Simulation summary

DFT-PBE predicts that the hafnium nitride Hf2N (space group P4_2/mnm, #136) (+0.75% (001) biaxial strain) has an electronic density of states near the Fermi level (within about 0.2 eV) of 0.408 states/eV per atom.

DFT-PBE predicts that Na4Sb3Br3 (space group Cm) has an electronic density of states near the Fermi level (within about 0.2 eV) of 0.288 states/eV per atom.